Calculated properties

We ran GGA-PBEsol on UNi2P2 [I4/mmm] ([110] axis strained uniaxially by +0.75%) and found that its net magnetic moment is 0.34 μB/atom.

When MoRuCoAl [Pmmm] is calculated with GGA-PBEsol, the magnetocrystalline anisotropy (positive for an easy axis) is 0.078 meV/atom, the magnetocrystalline anisotropy per volume (positive for an easy axis) is 0.939 MJ/m³, the orbital moment of the most magnetic element is 0.058 μB, the Poisson's ratio (Hill average) is 0.337, the longitudinal speed of sound in a polycrystal is 6.325 km/s and the transverse speed of sound in a polycrystal is 3.137 km/s.

We ran r²SCAN on CoRhAg14 [Cmmm] and found that its computed band gap is 0.00 eV.

We ran HSE on Mg2SnSiN4 [I-4] (-4.5% biaxial (001) strain at constant perpendicular cell length) and found that its computed band gap is 4.07 eV.

When GdNbO4 [C2/c] is calculated with r²SCAN, the volume is 12.7 Å³/atom.

We ran PET-OMAD-S (machine-learned potential) on Ba2Se3 [P-1] and found that its shear modulus (Hill average) is 13.36 GPa, its Young's modulus (Hill average) is 35.68 GPa, its Poisson's ratio (Hill average) is 0.335, its longitudinal speed of sound in a polycrystal is 3.244 km/s, its transverse speed of sound in a polycrystal is 1.615 km/s and its elastic Debye temperature is 167.9 K.

When Ag7Zr6F31 [R-3] ([11-20] axis strained uniaxially by -0.5%) is calculated with GGA-PBEsol, the computed smallest direct gap is 2.656 eV.

We ran r²SCAN on BaCaBi [P4/nmm] (on the lattice of BaCaSb) and found that its density of states within about 0.2 eV of the Fermi level is 1.560 states/eV per atom, its elastic constant C11 is 52.04 GPa, its elastic constant C12 is 23.00 GPa, its elastic constant C13 is 21.43 GPa, its elastic constant C33 is 63.69 GPa and its elastic constant C44 is -0.59 GPa.

We ran HSE on CoNi2Ga [P4/mmm] (-3% biaxial (001) strain at constant perpendicular cell length) and found that its computed band gap is 0.00 eV.

When W2MoS2Se2Te2 [P3m1] (+3% equibiaxial strain in (0001)) is calculated with r2SCAN+D3(BJ), the volume is 22.8 Å³/atom.

We ran TPSS on Au5Sn [R32] (-4.5% biaxial strain in the (11-20) plane) and found that its density of states within about 0.2 eV of the Fermi level is 0.294 states/eV per atom.

We ran HSE on NiCu5 [Cmmm] (external pressure of 10 GPa) and found that its density of states within about 0.2 eV of the Fermi level is 0.233 states/eV per atom.